DFT results

We ran r2SCAN meta-GGA on a (1 1 2)-oriented surface of Ru4ZnGa2Sn [P4/mmm] (remark: on (112), next to Ru) and found that its r2SCAN activation energy for H2O dissociation from the gas phase is 0.38 eV, its H2O dissociation barrier relative to the adsorbed molecule at the r2SCAN level is 0.85 eV and its TS energy for H2O bond scission calculated with the r2SCAN meta-GGA is 0.38 eV.